orthorhombic SrSO₂ (Aea2, No. 41) by DSH => computed energy gap 4.74 eV